Simulation summary

Task: estimate the DFT-r2SCAN result for ZrTe2O8 in C2/c.
Answer: magnetic moment per atom 0.00 μ_B/atom

Task: estimate the DFT-r2SCAN result for Ru7Ge in Cmmm.
Answer: magnetic moment per atom 0.00 μ_B/atom

Q: What does r2SCAN+D4 give for Sb3TeSe2 in P-3m1?
A: The magnetic moment per atom is 0.00 μ_B/atom.

Task: estimate the r2SCAN+U result for CeMn3Cr4O12 in Im-3.
Answer: magnetic moment per atom 1.15 μ_B/atom